Computed values

At the r2SCAN level, ordered Co$_{2}$Si$_{0.5}$Ge$_{0.5}$ (space group Pmn2$_{1}$, #31) (at the lattice parameters of Ru$_{4}$SiGe) shows an electronic DOS in a window of about ±0.4 eV centered on the Fermi energy of 0.690 states/eV per atom, a spin polarization near the Fermi level of -48.29 % and a maximum atom-resolved spin moment of 1.613 Bohr magnetons.
At the PBEsol level, Mn2 Ru1 Sn1 (space group F$\bar{4}$3m, #216) (up-down-up-down spin configuration) (remark: doubtful) shows an electronic DOS in a window of about ±0.4 eV centered on the Fermi energy of 1.090 states/eV per atom and an energy relative to the ferromagnetically initialized state of -125.8 meV per Mn atom.
At the TM level, Mn1 N1 (space group I4/mmm, #139) (-1% (001) biaxial strain) shows an electronic DOS in a window of about ±0.4 eV centered on the Fermi energy of 0.419 states/eV per atom, a maximum atom-resolved spin moment of 3.161 Bohr magnetons, an elastic strain energy of 3.431 meV per atom and an average in-plane stress (tensile positive) of -6.184 GPa. In the lab, unstrained Mn1 N1 (θ, tetragonally distorted rocksalt, I4/mmm) shows an ordered moment of 3.3 μB (for Mn, 298 K, neutron powder diffraction).
According to HSE06, Au1 In1 Sr1 (space group Pnma, #62) (+0.75% (001) biaxial strain) has an electronic DOS in a window of about ±0.4 eV centered on the Fermi energy of 0.394 states/eV per atom, an elastic strain energy of 0.478 meV per atom and an average in-plane stress (tensile positive) of 0.405 GPa.